Crystal  Theory  Maximum phonon frequency [cm^-1]  Frequency of the highest longitudinal optical (LO) mode at the Γ point [cm^-1]  Mean vibrational frequency [cm^-1]  Debye temperature from the first moment of the phonon density of states [K]  Widest phononic band gap [cm^-1]  Zero-point vibrational energy (ZPVE) [meV atom⁻¹]
tetragonal scheelite BiVO₄  DFT-r2SCAN  887  887  344  660  231  64.0